| formula | space group | system | theory | workfunction [eV] | experiment |
|---|---|---|---|---|---|
| (110)-oriented YScAgCu surface | F-43m | 4.8 Å film | r²SCAN | 3.28 | - |
| (11-20)-oriented La4N2O surface | R-3m | 9.1 Å film | vdW-DF-cx | 1.31 | - |
| (11-20)-oriented BeHfSi surface | P63/mmc | 5.5 Å film | GAM | 4.39 | - |
| (11-20)-oriented C40 NbSi2 surface | - | 6.4 Å film | DFT-LDA | 4.28 | NbSi2 (P6222): work function = 4.2 eV |
| (100)-oriented Mg4PdAl surface | I422 | 10.1 Å film | MS-B86bl | 3.44 | - |
| (110)-oriented La2Rh2Au surface | Cmmm | 11.4 Å film | r2SCAN+SOC | 2.57 | - |
| (100)-oriented NiCu5 surface | C2/m | 15.0 Å film | r²SCAN | 4.41 | - |
| (100)-oriented SrAuCuSi2 surface | I-4m2 | 4.2 Å film | r2SCAN+SOC | 3.44 | - |
| Pd2CuAl3 | P4/mmm | (101) surface, 8.6 Å film | r²SCAN | 4.45 | - |
| Ta6W5Al | Immm | (001) surface, 6.8 Å film | r²SCAN | 5.01 | - |
| (001)-oriented Sc2SbSe surface | Pnma | 20.2 Å film | r²SCAN | 2.37 | - |
| (010)-oriented PtAu4Ag surface | Cmc21 | 14.8 Å film | HSE | 4.97 | - |